Calculations on the etch step (*Si)GeCl3 + HF(g) → *SiH + GeCl3F(g) (HF breaking the last Ge-Si back bond) on Si(111) with every top Si atom bearing a single H (in-plane supercell area: 1.15 nm2) with transition-state theory on r²SCAN+rVV10 (remark: this method missed its lab check on barriers) yield a log10 of the rate of crossing the barrier in s⁻¹ (from the gas at 1 Torr, per free site, 25 °C) of -29.3, a log10 of the rate of crossing the barrier in s⁻¹ (from the gas at 1 Torr, per free site, 250 °C) of -15.5, a log10 of the rate of crossing the barrier in s⁻¹ (from the gas at 1 Torr, per free site, 600 °C) of -8.1, a log10 of the rate constant of crossing the barrier in s⁻¹ (from the adsorbed state, 25 °C) of -24.3 and a log10 of the rate constant of crossing the barrier in s⁻¹ (from the adsorbed state, 250 °C) of -8.9.
With transition-state theory on HSE06-D3(BJ)//r²SCAN+rVV10 with a ωB97M-V cluster correction, we obtain for the etch step (*O)SiF3 + COF2(g) → *OCOF + SiF4(g) (COF2 breaking the last Si-O back bond; once the site has reacted with 1 HF) on α-quartz SiO2(0001) with a surface F density of 9.7 nm⁻² (lateral cell size: 1.44 nm²) (remark: r2SCAN+rVV10 missed its lab check on barriers) a log10 of the rate of crossing the barrier in s⁻¹ (from the gas at 1 Torr, per free site, 25 °C) of -43.0, a log10 of the rate of crossing the barrier in s⁻¹ (from the gas at 1 Torr, per free site, 250 °C) of -25.0, a log10 of the rate of crossing the barrier in s⁻¹ (from the gas at 1 Torr, per free site, 600 °C) of -15.2, a log10 of the rate constant of crossing the barrier in s⁻¹ (from the adsorbed state, 25 °C) of -35.2 and a log10 of the rate constant of crossing the barrier in s⁻¹ (from the adsorbed state, 250 °C) of -16.1.
Calculations on the reaction Ge2H6(g) → GeH3* + GeH3* (dissociative adsorption) at neighbouring atoms of two dimers in one row (bare Ge and bare Ge) on otherwise H-covered Si(001)-2×1 (2.36 nm² cell) with transition-state theory on HSE06-D3(BJ)//r²SCAN+rVV10 (remark: r2SCAN+rVV10 missed its lab check on barriers) yield a log10 of the rate of crossing the barrier in s⁻¹ (from the gas at 1 Torr, per free site, 400 °C) of 1.5, a log10 of the rate of crossing the barrier in s⁻¹ (from the gas at 1 Torr, per free site, 600 °C) of 1.5, a log10 of the rate of crossing the barrier in s⁻¹ (from the gas at 1 Torr, per free site, 800 °C) of 1.6, a log10 of the rate of crossing the barrier in s⁻¹ (from the gas at 1 Torr, per free site, 1000 °C) of 1.6, a log10 of the rate constant of crossing the barrier in s⁻¹ (from the adsorbed state, 400 °C) of 7.7 and a log10 of the rate constant of crossing the barrier in s⁻¹ (from the adsorbed state, 600 °C) of 8.7.